{"compound": "proton bound to O at the 180° domain wall on (110) in tetragonal PbTiO3", "system": "coherently strained on SrTiO3, defect in the +1 charge state at (0.5, 0.5, 0) of the non-polar reference cell, areal defect density on the wall 1/91 Å⁻²", "method": "PBEsol on r2SCAN+rVV10 geometries", "remark": "not checked against measurements", "barrier for the same area of wall without the defect [eV]": 0.330}
{"compound": "Sr_Hf–V_O pair at the 180° (100) DW in polar o-phase Hf0.5Zr0.5O2 (Pca2_1)", "system": "tetragonal pattern reversed, polar layers in register, cations ordered in planes alternating along c, charge 0, defect at (0, 0, 0) and (0.25, -0.25, 0.25) of the non-polar parent cell, 3-fold O site, one defect per 51 Å² of wall, wall moving with O crossing the cation plane", "method": "HSE06 on r2SCAN+rVV10 geometries", "remark": "not checked against measurements", "barrier for the same area of wall without the defect [eV]": 0.106}